| formula | space group | functional | result |
|---|---|---|---|
| Tl2Fe2USe4 | C2/m | r2SCAN meta-GGA | site moments (Fe) 3.10 μB; site moments (U) -2.33 μB |
| Mn2CoPt8 | C2/m | r2SCAN meta-GGA | site moments (Co) 2.30 μB |